Simulation summary

* BaRuPF in P4/nmm: DFT-PBEsol V/N 19.0 Å3/atom
* W5Te8 in C2/m: DFT-r2SCAN V/N 24.1 Å3/atom
* LaPtSbO6 in P312, -2.4% biaxial strain in the (10-10) plane: DFT-HSE06 V/N 13.5 Å3/atom
* MgCo2O3 in Cmmm: PET-OMat-S (machine-learned potential) V/N 11.1 Å3/atom